Simulation summary

Crystal	Symmetry	System	Method	Remark	Result
platinum	Fm-3m	kink in a close-packed, triangular-microfaceted step of type B bounding the (111) terrace, derived from the unreconstructed high-index (9 11 5) face with one kink every 6.9 Å and 8.0 Å wide terraces	LDA on rescaled PBEsol geometries	the same calculation in r2SCAN+rVV10 missed its lab check	kink formation energy 326 meV; mean distance between thermal kinks (estimated at 25 °C for independent kinks) 45000 nm; mean distance between thermal kinks (estimated at 200 °C for independent kinks) 410 nm; mean distance between thermal kinks (estimated at 400 °C for independent kinks) 39 nm
wurtzite AlN with Y on 33.3% of the cation sites	-	(0001) film at +2% biaxial strain, one quasi-random Al32Y16N48 cell, uniform polarization reversal through the layered hexagonal structure	GGA-PBEsol	-	spontaneous polarization (half the charge switched along c) 92.0 μC/cm²
elemental silicon-I	-	chromium-gallium pair (Cr(i)–Ga(Si)), charge +1, spin 2, about Cs symmetry, nucleus: Si with 4 Si at 2.33 to 2.42 Å and 1 Cr at 2.52 Å, 2.52 Å from the atom with the most spin, mean of 2 alike	DD-PBE0 on HSE06 geometries	-	net spin on the atom (in its Voronoi cell) 0.073 electrons
amorphous In-Ga oxide (In:Ga = 1:5)	-	Ga atom (bonded to 4 O; 2.69 Å from the defect) at an O vacancy with two H 4.2 and 7.2 Å away (charge +2; as one H on metal and a hydroxyl; the missing O was bonded to 3 Ga; the metals nearest to the vacant site are Ga at 1.9 Å, Ga at 2.2 Å, Ga at 2.3 Å, Ga at 3.0 Å and Ga at 3.0 Å)	r²SCAN	such values missed their lab check; a learned potential made the glass	quadrupole coupling C_Q of ⁷¹Ga 10.9 MHz; field-gradient asymmetry η 0.72
Ni2Al3	P-3m1	D513 structure, in shear on (0001) along [-12-10], other stresses relaxed	r²SCAN	the indices depend on the axes' setting, which may be turned 180° about c from the usual one	shear modulus (at small strain) 103 GPa
the reaction Al(acac)Cl* → Al(acac)* + Cl* on Al/Cu-terminated θ-CuAl2(101)	-	acac: acetylacetonate	RPBE//rev-vdW-DF2	this method puts whole depositions too far uphill	reaction energy (each species adsorbed separately) 0.46 eV
wurtzite GaN	P63mc	interstitial Si, charge +2	r²SCAN + T-matrix	not checked against measurements; the defect's scattering is probably a little low; a charged defect's resonance can depend on the cell's size; its structure depends on the supercell's size	lowest resonant phonon-scattering frequency (sharp or broad, from the scattering phase shifts) 3.2 THz
capacitor at V = 0 (film: wurtzite AlN (0001), both electrodes: TiN (111) with Ti termination)	-	8 cation planes thick, rock-salt TiN strained to fit the film, abrupt single-domain model, with 1/3 N added for each outermost cation at its top interface, polarized away from the top interface	spin-polarized r²SCAN+rVV10 on geometries relaxed without spin	not checked against measurements; includes any change in the interface's reconstruction	energy change from the stoichiometric interface (relative to N2 at 0 K, uncorrected) 0.31 eV per N added